DFT results

We ran r2SCAN+rVV10 on the reaction Ru(acac)3 → C15H20O6Ru* + H* (by C-H scission; Ru(acac)3 = tris(acetylacetonato)ruthenium) at a full inhibitor layer of butanethiol (bound by BuSH → C4H9S* + ½ H2; 5.7 per nm²), less one molecule per cell, on Ru (0001), bare (1.57 nm² supercell) and found that its transition-state Bader charge of the reacting Ru atom is 0.00 e, its transition-state Bader charge of the reacting C atom is -0.11 e and its transition-state Bader charge of the reacting H atom is -0.07 e.